* InGaZnO4 (amorphous, low density, 5.53 g/cm³), O atom (bonded to 3 In and 1 Zn; 3.69 Å from the defect) at interstitial H (charge -1; as H on metal; nearest metals Zn at 1.6 Å, In at 2.0 Å, Zn at 3.2 Å, Zn at 3.3 Å and In at 3.7 Å): LAK on r2SCAN geometries (remark: such values missed their lab check; a learned potential made the glass; usually not the lowest form at this charge) ¹⁷O quadrupole coupling constant (C_Q) -3.02 MHz
* a-InGaZnO (In:Ga:Zn = 2:1:1), O atom (bonded to 1 In and 3 Zn at 1.91 to 2.19 Å), quenched, defect-free, sample ID 7: r2SCAN (remark: such values missed their lab check; a learned potential made the glass) ¹⁷O quadrupole coupling constant (C_Q) 3.30 MHz, EFG asymmetry parameter η 0.82